DFT results

C<sub>10</sub>H<sub>12</sub>Br<sub>2</sub>CuN<sub>4</sub>O<sub>2</sub> (P-1) was studied in HSE06, where its calculated bandgap energy equals 2.68 eV.
the copper magnesium selenide Cu<sub>2</sub>MgSe<sub>2</sub> (R-3m) was studied in HSE06, where its calculated bandgap energy equals 1.39 eV.
Within HSE06, the potassium tantalum hydride K<sub>2</sub>TaH<sub>7</sub> (C2/c) is found to have a calculated bandgap energy of 3.66 eV.
the strontium niobium oxide SrNbO<sub>3</sub> (Imma) was studied in HSE06, where its calculated bandgap energy equals 0.00 eV.
the rubidium rhodium neptunium sulfide RbRhNp<sub>2</sub>S<sub>4</sub> (Cmcm) was studied in r2SCAN, where its calculated bandgap energy equals 0.00 eV.
Ba<sub>2</sub>CaC<sub>6</sub>O<sub>6</sub>N<sub>6</sub> (R-3) was studied in HSE06, where its calculated bandgap energy equals 6.03 eV.
Within HSE06, Li4PtCrO6 (C2) is found to have a calculated bandgap energy of 1.79 eV.
the lanthanum cerium copper germanide LaCeCu<sub>2</sub>Ge<sub>2</sub> (P-3m1) was studied in r2SCAN, where its calculated bandgap energy equals 0.00 eV.
Co3RhPt4 (Pmma) was studied in HSE06, where its calculated bandgap energy equals 0.00 eV.
Within r2SCAN+rVV10, C<sub>6</sub>H<sub>10</sub>ClNO (C2/c) is found to have a calculated bandgap energy of 4.41 eV.
Within HSE06, Na₃CrSiO₄(CO₃) (P2₁/m, #11) is found to have a calculated bandgap energy of 4.96 eV.
Within HSE06, Sr4PbSe5 (I4/m) is found to have a calculated bandgap energy of 2.74 eV.
Within HSE06, PbHg<sub>2</sub>TeO<sub>6</sub> (R-3) is found to have a calculated bandgap energy of 2.23 eV.
Within HSE06, Zr<sub>2</sub>TeSe<sub>3</sub> (Cc) is found to have a calculated bandgap energy of 0.53 eV.
C15H14F2N2O (P21212) was studied in r2SCAN+rVV10, where its calculated bandgap energy equals 3.80 eV.
Within r2SCAN, K2LaAcO4 (P2/m) is found to have a calculated bandgap energy of 3.93 eV.